{"compound": "Sr2LaGaSe5", "space_group": "Cmc21", "method": "r2SCAN+rVV10", "average volume per atom [Å3/atom]": 28}
{"compound": "ordered CdSn0.5Ge0.5As2", "space_group": "I-42m", "method": "r2SCAN+rVV10", "average volume per atom [Å3/atom]": 26}
{"compound": "Ga2RuMgSr", "space_group": "P4/mmm", "method": "r²SCAN", "average volume per atom [Å3/atom]": 23}
{"compound": "Ru2PrB2", "space_group": "Fddd", "method": "r²SCAN", "average volume per atom [Å3/atom]": 15}
{"compound": "6H-Ir2FeBa3O9", "method": "r2SCAN+U", "average volume per atom [Å3/atom]": 14}
{"compound": "Nb3PdS6", "space_group": "P6322", "method": "r²SCAN", "average volume per atom [Å3/atom]": 18}
{"compound": "GaCo6V", "space_group": "P4/mmm", "method": "r²SCAN", "average volume per atom [Å3/atom]": 11}
{"compound": "Fe2Ca3Ge7", "space_group": "Cmmm", "method": "r²SCAN", "average volume per atom [Å3/atom]": 19}
{"compound": "CuNpO8Te2", "space_group": "P-1", "method": "r2SCAN+U+rVV10", "average volume per atom [Å3/atom]": 15}
{"compound": "RbCs2OCl", "space_group": "Cmcm", "method": "r2SCAN+rVV10", "average volume per atom [Å3/atom]": 32}
{"compound": "Bi2Pd8La", "space_group": "Immm", "method": "r²SCAN", "average volume per atom [Å3/atom]": 19}
{"compound": "MnCu2Br8", "space_group": "P-1", "method": "r2SCAN+U+rVV10", "average volume per atom [Å3/atom]": 27}
{"compound": "C8H20Cl2N2O3Pt", "space_group": "P-1", "method": "r2SCAN+rVV10", "average volume per atom [Å3/atom]": 9}
{"compound": "WO5As", "space_group": "C2/c", "method": "r2SCAN+U", "average volume per atom [Å3/atom]": 13}
{"compound": "Ca8RhAu2", "space_group": "C2/m", "method": "r²SCAN", "average volume per atom [Å3/atom]": 33}
{"compound": "NpSrRbCl6", "space_group": "P-31c", "method": "r2SCAN+U", "average volume per atom [Å3/atom]": 37}
{"compound": "Pd2Nb", "space_group": "I4/mmm", "method": "r²SCAN", "average volume per atom [Å3/atom]": 16}
{"compound": "Ca2CuSe4O10Cl2", "space_group": "P-1", "method": "r2SCAN+U", "average volume per atom [Å3/atom]": 16}
{"compound": "BiZr2As", "space_group": "R-3m", "method": "r²SCAN", "average volume per atom [Å3/atom]": 23}
{"compound": "In2Pd4Y3", "space_group": "C2/m", "method": "r²SCAN", "average volume per atom [Å3/atom]": 22}
{"compound": "Sn2Pt2VY", "space_group": "Pmn21", "method": "r²SCAN", "average volume per atom [Å3/atom]": 21}
{"compound": "SrMg4Sn2", "space_group": "P42/mnm", "method": "r²SCAN", "average volume per atom [Å3/atom]": 26}
{"compound": "Zr2RhAl3", "space_group": "R-3m", "method": "r²SCAN", "average volume per atom [Å3/atom]": 17}
{"compound": "BaSi3", "space_group": "P63/mmc", "method": "r²SCAN", "average volume per atom [Å3/atom]": 23}